When Mg4Sr3Si4 (No. 71) is calculated with r2SCAN, the theoretical density is 3.00 g cm⁻³, the decomposition energy ΔEd (compound minus competing phases) is 17 meV/atom, the energy of cohesion is 3.23 eV per atom and the electronic DOS g(EF) is 0.08 per eV per atom.
We ran r2SCAN on Ni2Fe7 (0001) (No. 164) and found that its surface formation energy is 2.54 J/m^2.